{"compound": "Hg3ZnS2Te2", "space_group": "No. 156", "system": "with the lattice vectors of Cd3ZnS2Te2", "method": "SevenNet-0 (machine-learned potential)", "elastic modulus C44 [GPa]": 4.71, "polycrystalline Poisson's ratio ν (Hill average)": 0.426, "polycrystalline longitudinal sound velocity [km/s]": 2.760, "speed of sound (shear waves, polycrystal) [km/s]": 0.991, "θD from the mean sound velocity [K]": 108.5}
{"compound": "HfTi2Cr2N5", "space_group": "No. 160", "method": "SevenNet-l3i5 (machine-learned potential)", "incompressibility [GPa]": 201}